{"compound": "OH-terminated β-Ga2O3(010) with 5.8 terminal and 5.8 bridging hydroxyls per nm²", "system": "surface Ga atom (bonded to 5 O, and to O of the adsorbate; 1.8 Å below the adsorbate-free surface's top heavy atom) beside intact adsorbed MeOH, at a coverage of 0.73/nm²", "method": "r²SCAN ΔSCF on r²SCAN+rVV10 geometries", "remark": "its lab check passed, but had no case like this; its calibration, in a metal, may not carry over", "BE(Ga 2p3/2) relative to E_vac of the surface prior to adsorption (single-line experimental calibration) [eV]": 1122.58}
{"compound": "GaN(10-10), with one NH2 on each top Ga and one H on each top N", "system": "surface Ga atom (bonded to 3 N, and to O of the adsorbate; 1.9 Å below the adsorbate-free surface's top heavy atom) beside reacted O3 (split into H2NO (with NH2 from the slab, with no bond to the surface) and O2 (on Ga)), coverage 1.01 per nm²", "method": "r²SCAN ΔSCF on r²SCAN+rVV10 geometries", "remark": "its lab check passed, but had no case like this; its calibration, in a metal, may not carry over; other products may be lower", "BE(Ga 2p3/2) relative to E_vac of the surface prior to adsorption (single-line experimental calibration) [eV]": 1121.20}
{"compound": "clean GaAs(110) surface", "system": "surface Ga atom (bonded to 3 As, and to F of the adsorbate; 0.2 Å below the adsorbate-free surface's top heavy atom) beside reacted F2 (split into F (on As) and F (on Ga)), at a coverage of 0.74/nm²", "method": "PBEsol ΔSCF on r²SCAN+rVV10 geometries", "remark": "its lab check passed, but had no case like this; its calibration, in a metal, may not carry over; other products may be lower", "BE(Ga 2p3/2) relative to E_vac of the surface prior to adsorption (single-line experimental calibration) [eV]": 1121.61}
{"compound": "clean In0.5Ga0.5As(110) surface", "system": "surface Ga atom (bonded to 3 As, and to Cl of the adsorbate; 0.4 Å below the adsorbate-free surface's top heavy atom) beside reacted Si2Cl6 (split into Cl5Si2 (on As) and Cl (on Ga)), at a coverage of 0.69/nm²", "method": "PBEsol ΔSCF on r²SCAN+rVV10 geometries", "remark": "its lab check passed, but had no case like this; the alloy is an ordered stand-in; its calibration, in a metal, may not carry over; other products may be lower", "BE(Ga 2p3/2) relative to E_vac of the surface prior to adsorption (single-line experimental calibration) [eV]": 1121.73}
{"compound": "a-InGaZnO4 with OH coverage of 6.9 nm⁻²", "system": "surface Ga atom (bonded to 4 O; 4.7 Å below the adsorbate-free surface's top heavy atom) beside the adsorbed product of the step O-Sn(OMe)3* + H2O → O-Sn(OH)(OMe)2* + MeOH (earlier: Sn(OMe)4 monomer binds at O-H and loses OMe as MeOH), at a coverage of 0.86/nm²", "method": "HSE06 ΔSCF on r²SCAN+rVV10 geometries", "remark": "its lab check passed, but had no case like this; one small patch, and a learned potential made the glass; the surface is metastable, as it has a lower form; its calibration, in a metal, may not carry over; the product may have lower forms", "BE(Ga 2p3/2) relative to E_vac of the surface prior to adsorption (single-line experimental calibration) [eV]": 1121.81}